Simulation summary

compound  space group  case  theory  result
In2P2Ra  P63/mmc, #194  neutral phosphorus interstitial, 30 atoms per supercell, pure elements as reference  r2SCAN meta-GGA  E_form 3.21 eV
Co2Fe7  P-3m1, #164  aluminum atom occupying an iron lattice site (next to 4 Co and 4 Fe), substituted fraction x = 1/28  SevenNet-l3i5 (machine-learned potential)  substitution energy -1.25 eV